According to LAK on r2SCAN geometries, an O atom (bonded to 2 In and 1 Ga at 1.80 to 2.16 Å) in amorphous In-Ga-O with In:Ga = 1:2 (defect-free, quenched sample 4) (remark: such values missed their lab check; a learned potential made the glass) has a ¹⁷O QCC (C_Q) of 4.00 MHz.
According to HSE06 on r2SCAN geometries, an O atom (bonded to 2 In and 2 Zn; 2.86 Å from the defect) at an O vacancy holding two H (charge 0; as two H on metals; the missing O was bonded to 1 In and 3 Zn; nearest metals Zn at 1.9 Å, Zn at 2.0 Å, In at 2.1 Å, Zn at 2.7 Å and Zn at 2.9 Å) in amorphous In-Zn-O with In:Zn = 1:2 (remark: such values missed their lab check; a learned potential made the glass) has a ¹⁷O QCC (C_Q) of 2.09 MHz.
At the LAK on r2SCAN geometries level, an O atom (bonded to 2 Ga; to 2 In and 2 Ga without the defect; 2.70 Å from the defect) at an O vacancy with one H 2.9 Å away (charge -1; as H on metal; the missing O was bonded to 2 In and 2 Ga; the metals nearest to the vacant site are Zn at 0.9 Å, In at 2.2 Å, In at 2.4 Å, Ga at 2.6 Å and Zn at 3.4 Å) in amorphous mixed oxide of indium, gallium and zinc in the atomic proportions 2:3:1 (remark: such values missed their lab check; a learned potential made the glass; metals trap two of the electrons, and in HSE06 such forms are almost never as stable as charge +1) shows a ¹⁷O QCC (C_Q) of -3.94 MHz.
According to r2SCAN with semicore states, an O atom (bonded to 3 Ga at 1.87 to 1.92 Å) in amorphous Ga-Zn oxide (Ga:Zn = 5:1) (defect-free, quenched sample 6) (remark: such values missed their lab check; a learned potential made the glass) has a ¹⁷O QCC (C_Q) of 6.18 MHz.